Calculated properties

Formula	Case	Method	Remark	Result
clean Si(111)-2×2 with adatoms	reaction SiHCl3(g) → SiCl3* + H* (dissociative adsorption; SiCl3 goes to the Si rest atom and H to the Si adatom) at an adatom and the nearest rest atom (bare Si and bare Si), 1.54 nm² cell	transition-state theory on rev-vdW-DF2//r²SCAN+rVV10	r2SCAN+rVV10 missed its lab check on barriers; a barrierless path may exist	log10 of the pseudo-first-order rate constant (s⁻¹) for reaction of a free site with the gas at 1 Torr and 400 °C 1.8; log10 of the pseudo-first-order rate constant (s⁻¹) for reaction of a free site with the gas at 1 Torr and 600 °C 1.7; log10 of the pseudo-first-order rate constant (s⁻¹) for reaction of a free site with the gas at 1 Torr and 800 °C 1.7; log10 of the pseudo-first-order rate constant (s⁻¹) for reaction of a free site with the gas at 1 Torr and 1000 °C 1.8; lg(k/s⁻¹) for passage over the barrier from the adsorbed state at 400 °C 9.5; lg(k/s⁻¹) for passage over the barrier from the adsorbed state at 600 °C 10.1
amorphous SiO2 surface bearing 4.1 OH per square nanometre	etch step (*O)2SiF2 + H2O(g) → (*O)SiF2(OH) + *OH (H2O breaking the Si-O back bond), bonded neighbors of one Si in the initial state: F (1.58 Å), F (1.58 Å), O (1.59 Å), O (1.61 Å), lateral cell area 1.45 nm²	transition-state theory on r²SCAN+rVV10	this method missed its lab check on barriers; one patch of a glass that a learned potential made; one site of one small amorphous model; the reference surface relaxed to a lower form; the surface is metastable, as it has a lower form	log10 of the rate of passing over the activation barrier in s⁻¹ per available site, gas reactant at 1 Torr, 25 °C -7.7; log10 of the rate of passing over the activation barrier in s⁻¹ per available site, gas reactant at 1 Torr, 250 °C -3.7; log10 of the rate of passing over the activation barrier in s⁻¹ per available site, gas reactant at 1 Torr, 600 °C -1.4; lg(k/s⁻¹) at 25 °C, reactant already adsorbed -3.0; lg(k/s⁻¹) at 250 °C, reactant already adsorbed 3.7; lg(k/s⁻¹) at 600 °C, reactant already adsorbed 7.3